First-principles data

Formula  System  Method  Remark  ΔE<sub>ads</sub> relative to the clean surface (positive = weaker adsorption) [eV]
atomic H adsorbed on Al-terminated θ-CuAl2(001) precovered with 16.4 H per nm²  supercell area of 1.83 nm²  RPBE//rev-vdW-DF2  the same calculation in rev-vdW-DF2 missed its lab check on clean surfaces; the surface itself rearranges; may include a further rebuilding of the surface; the clean surface's cell may differ in width  0.11
SiH3CH3 adsorbed on Si-terminated C54-TiSi2(111) precovered with 4.4 CH3CH(CH3)O per nm²  1.36 nm² cell  r²SCAN+rVV10//rev-vdW-DF2  the same calculation in rev-vdW-DF2 missed its lab check on clean surfaces; the surface itself rearranges; the layer rearranges into a lower form than its reference; an adsorbed state may be short-lived; the search may have missed a lower arrangement of the layer; it binds differently on the clean surface  0.26
CH3O adsorbed on Ir(211) precovered with 1.6 (Cp) per nm²  1.82 nm² cell  optB88-vdW//rev-vdW-DF2  the same calculation in rev-vdW-DF2 missed its lab check on clean surfaces; the clean surface's cell may differ in width  0.11
RhCl(CO)<sub>2</sub> adsorbed on B-precovered Rh(211) with 10.3 B atoms per nm²  supercell area of 1.07 nm²  RPBE//rev-vdW-DF2  the same calculation in rev-vdW-DF2 missed its lab check on clean surfaces; it may split as it lands; an adsorbed state may be short-lived  0.12
HCOOH on (CH<sub>3</sub>)<sub>3</sub>CN/Mo(110) at a precoverage of 2.9 (CH<sub>3</sub>)<sub>3</sub>CN/nm²  supercell area of 1.75 nm²  rev-vdW-DF2  this method missed its lab check on clean surfaces; the clean surface's cell may differ in width  0.41
NH<sub>3</sub> adsorbed on the (10-15) surface of ruthenium precovered with 1.2 dmbd per nm²  1.69 nm² cell, dmbd: 2,3-dimethylbutadiene  optB88-vdW//rev-vdW-DF2  the same calculation in rev-vdW-DF2 missed its lab check on clean surfaces; the clean surface's cell may differ in width  0.13
Co(iPr-amd)2 adsorbed on Co/Si-terminated CoSi(100) precovered with 20.5 Co per nm²  1.56 nm² cell, iPr-amd: N,N'-diisopropylacetamidinate  rev-vdW-DF2  this method missed its lab check on clean surfaces; close to its periodic image, so may depend on the cell's size  -0.62
TiBr on the Al(CH<sub>3</sub>)-modified Al<sub>3</sub>Ti(110) slab (aluminum termination, initial Al(CH<sub>3</sub>) surface density 5.7 per nm²)  supercell area of 1.4 nm²  r²SCAN+rVV10//rev-vdW-DF2  the same calculation in rev-vdW-DF2 missed its lab check on clean surfaces; the layer rearranges into a lower form than its reference; the program warned about an electronic state; the search may have missed a lower arrangement of the layer  -0.43
SiHCl3 adsorbed on Ru/Si-terminated CsCl-type RuSi(110) precovered with 7.2 Cl per nm²  0.97 nm² cell  optB88-vdW//rev-vdW-DF2  the same calculation in rev-vdW-DF2 missed its lab check on clean surfaces; an adsorbed state may be short-lived; it may split as it lands; it binds differently on the clean surface  -0.09
SiH<sub>3</sub>SiH<sub>2</sub>/IrSi(011) (b < a < c setting, Si-terminated) with 5.1 F/nm² preadsorbed  supercell area of 1.57 nm²  rev-vdW-DF2  this method missed its lab check on clean surfaces; a bond is so stretched that an adsorbate may be little more than its pieces; an adsorbate has partly split  0.10
SiH<sub>3</sub>N(CH<sub>3</sub>)<sub>2</sub>/RhSi(011) (MnP-type, b < a < c setting, Si-terminated) with 12.6 Si/nm² preadsorbed  supercell area of 1.58 nm²  r²SCAN+rVV10//rev-vdW-DF2  the same calculation in rev-vdW-DF2 missed its lab check on clean surfaces; an adsorbed state may be short-lived; it may split as it lands; the search may have missed a lower arrangement of the layer; it binds differently on the clean surface  1.00
AlI<sub>3</sub> on Al/Co-terminated CoAl(110) with 6.6 preadsorbed Cl atoms/nm²  supercell area of 0.91 nm²  r²SCAN+rVV10//rev-vdW-DF2  the same calculation in rev-vdW-DF2 missed its lab check on clean surfaces; the energy of spin polarization is rev-vdW-DF2's; the layer rearranges into a higher form than its reference, and a lower one may exist; an adsorbate has partly split; it may split as it lands; a ligand has nearly left the adsorbed molecule; the slab's lower magnetic state isn't used  2.19
TaF<sub>5</sub> on TaSi<sub>2</sub>(10-12) with Si termination and an H precoverage of 13.8 per nm²  supercell area of 1.53 nm²  RPBE//rev-vdW-DF2  the same calculation in rev-vdW-DF2 missed its lab check on clean surfaces; it binds differently on the clean surface  -0.06
Ni(dmap)2 adsorbed on Ni/Si-terminated NiSi(111) precovered with 2.6 N(CH3)2 per nm²  1.54 nm² cell, dmap: 1-dimethylamino-2-propoxide  optB88-vdW//rev-vdW-DF2  the same calculation in rev-vdW-DF2 missed its lab check on clean surfaces; the layer rearranges into a higher form than its reference, and a lower one may exist; an adsorbed state may be short-lived  1.93
NbF5 adsorbed on Si-terminated NbSi2(10-12) precovered with 6.5 CH3 per nm²  1.53 nm² cell  r²SCAN+rVV10//rev-vdW-DF2  the same calculation in rev-vdW-DF2 missed its lab check on clean surfaces; the surface itself rearranges; an adsorbed state may be short-lived; a ligand has nearly left the adsorbed molecule; may include a further rebuilding of the surface; it binds differently on the clean surface  0.46
Si2H6 adsorbed on Si-terminated CoSi2(111) precovered with 0.7 iPr-dad per nm²  1.49 nm² cell, iPr-dad: 1,4-diisopropyl-1,4-diazabutadiene  rev-vdW-DF2  this method missed its lab check on clean surfaces; the clean surface's cell may differ in width  -0.12